DFT results

With r2SCAN with hybrid band edges, we obtain for the amorphous Hf₀.₆Y₀.₄O₁.₈–GaN interface (remark: a learned potential made the glass; this method failed a lab check: barrier for electrons) a conduction band step from GaN to Hf₀.₆Y₀.₄O₁.₈ of 1.65 eV.